Calculated properties

| Crystal | Case | Functional | Remark | Hf-O bond length (min) [Å] | Maximum Hf–O bond length [Å] | Hf–I bond length to the adsorbate [Å] |
|---|---|---|---|---|---|---|
| monoclinic HfO₂(1̄11) hydroxylated to 2.3 bridged and 2.3 terminal OH groups/nm² | surface Hf atom (bonded to 6 O, and to I of the adsorbate; 1.6 Å below the adsorbate-free surface's top heavy atom; one of 3 alike) beside intact adsorbed TiI4, 0.76 nm⁻² coverage | r2SCAN+rVV10 | a bond of the surface opens | 2.02 | 2.21 | 3.39 |